MgIn2N2 (R-3m, #166) was studied in DFT-r2SCAN, where its electric field gradient V_zz at the N site equals 0.30 10²¹ V/m², its asymmetry parameter of the electric field gradient at the nitrogen site equals 0.00 and its position of the highest-frequency N-14 NQR line equals 0.110 MHz. Within DFT-r2SCAN, N (P42/mnm) is found to have an electric field gradient V_zz at the N site of -11.27 10²¹ V/m², an asymmetry parameter of the electric field gradient at the nitrogen site of 0.00 and a position of the highest-frequency N-14 NQR line of 4.177 MHz.